DFT results

With DFT (r2SCAN), we obtain for SrPtO3 in Pm-3m, no. 221 a theoretical density of 8.64 g/cm3, an E_compound − E_competing phases of 227 meV/atom, a cohesive energy (E_coh) of 4.69 eV per atom and an electronic density of states at the Fermi level N(E_F) of 0.55 per eV per atom.
With r²SCAN+rVV10, we obtain for CsPO3 in P21/c a theoretical density of 3.90 g/cm3, an E_compound − E_competing phases of -80 meV/atom and a cohesive energy (E_coh) of 5.07 eV per atom.
Experimentally, Dy2O3 (Ia-3) has a density of 8300 kg/m³. With r²SCAN+rVV10, we obtain for Dy2O3 (dysprosium oxide) in Ia-3, no. 206 a theoretical density of 8.40 g/cm3 and an E_compound − E_competing phases of -600 meV/atom.
With DFT (r2SCAN), we obtain for SmZnPO in R-3m, no. 166 a theoretical density of 6.34 g/cm3 and an E_compound − E_competing phases of -79 meV/atom.